DFT results

Task: estimate the DFT-PBEsol result for AuZn3 (space group Pm-3m) (remark: without LO-TO splitting).
Answer: maximum zone-center phonon frequency (no LO-TO splitting) 220 cm⁻¹

Task: estimate the DFT (r2SCAN) result for ZrTi3Si4 (space group Pm) (under 2 GPa).
Answer: cell length a 5.065 Å, b-axis lattice constant 3.661 Å, c-axis lattice parameter 6.618 Å, ρ_calc 4.698 g cm⁻³, average nearest-neighbor distance ⟨dNN⟩ 2.496 Å and d_min(Ti–first shell) 2.556 Å

Q: What does PET-OMat-S (machine-learned potential) give for Hf3ZrO8 (space group I-42m)?
A: The volume is 11.3 A^3/atom.

Task: estimate the DFT-PBE result for Au7Cu3 (space group C2) (+3% equibiaxial strain in (100)) (remark: doubtful).
Answer: energy difference ΔE with respect to the unstrained lattice 8.410 meV/atom

Q: What does PET-OMAD-S (machine-learned potential) give for a sheet of Mo3WS4Se4?
A: The formation energy per atom is -0.81 eV atom⁻¹.

Q: What does r²SCAN+rVV10 give for P2Pd (space group I4/mmm)?
A: The volume is 15.2 A^3/atom.

Task: estimate the rSCAN result for WMoN2 (space group P63/mmc) (-1.6% biaxial strain in the (0001) plane).
Answer: average DOS within approximately ±0.2 eV of the Fermi level 0.327 states/eV per atom

Q: What does SCAN give for Hf4TaC5 (space group R-3m)?
A: The average DOS within approximately ±0.2 eV of the Fermi level is 0.189 states/eV per atom.